## gas-phase reaction SiMe2(OMe)2 → SiMe(OMe)2 + Me
PBE0-D3(BJ) results
Si-C distance to the leaving ligand in the reactant: 1.856 Å
total Wiberg-Mayer bond order to the leaving ligand: 0.85
relaxed force constant of the bond that breaks: 302 N/m
Bader charge on the leaving ligand in the reactant: -0.70 e
electronic dissociation energy to unrelaxed fragments: 440 kJ/mol

## gas-phase reaction SiMe3(CH2Ph) → SiMe3 + CH2Ph
PBE0-D3(BJ) results
Si-C distance to the leaving ligand in the reactant: 1.896 Å
total Wiberg-Mayer bond order to the leaving ligand: 0.83
relaxed force constant of the bond that breaks: 257 N/m
Bader charge on the leaving ligand in the reactant: -0.71 e
electronic dissociation energy to unrelaxed fragments: 386 kJ/mol

## gas-phase reaction Si(iPr)4 → Si(iPr)3 + iPr
PBE0-D3(BJ) results
Si-C distance to the leaving ligand in the reactant: 1.904 Å
total Wiberg-Mayer bond order to the leaving ligand: 0.86
relaxed force constant of the bond that breaks: 251 N/m
Bader charge on the leaving ligand in the reactant: -0.69 e
electronic dissociation energy to unrelaxed fragments: 385 kJ/mol

## the gas-phase reaction SiEt → Si + Et
PBE0-D3(BJ) results
Si-C distance to the leaving ligand in the reactant: 1.890 Å
total Wiberg-Mayer bond order to the leaving ligand: 1.00
relaxed force constant of the bond that breaks: 233 N/m
Bader charge on the leaving ligand in the reactant: -0.72 e
electronic dissociation energy to unrelaxed fragments: 316 kJ/mol

## gas-phase reaction SiCl4(C2H4) → SiCl4 + C2H4
PBE0-D3(BJ) results
remark: a ligand is only loosely held
Si-C distance to the leaving ligand in the reactant: 4.091 Å
total Wiberg-Mayer bond order to the leaving ligand: 0.00
Bader charge on the leaving ligand in the reactant: 0.00 e
electronic dissociation energy to unrelaxed fragments: 10 kJ/mol